| formula | space group | functional | result |
|---|---|---|---|
| rubidium germanium iodide | #19 | DFT-HSE06 | theoretical Eg^dir 2.93 eV; theoretical band-gap energy (incl. SOC) 2.66 eV |
| NaCu2S2 | Pnnm | r²SCAN+rVV10 | smallest eigenvalue of the plasma frequency tensor 1.12 eV; planar-surface αs 62 %; Q_LSP (−ε′/ε″) at 633 nm 0.00; reflectivity R(λ = 633 nm) 37 % |
| SrCaPb | Pnma | r²SCAN+rVV10 | largest principal effective mass of holes 1.92 mₑ; VB1–VB2 splitting at the VBM 0.42 eV; minimum energy separation to the next conduction band for states near the CBM 0.31 eV; minimum splitting between the top two valence bands near the VBM 0.19 eV; mean effective mass m* of the heavier charge carrier 0.41 mₑ; contrast between electron and hole directions 71.6 |
| ZnHf2N3 | #160 | DFT-r2SCAN | magnetic moment 0.00 μB per atom |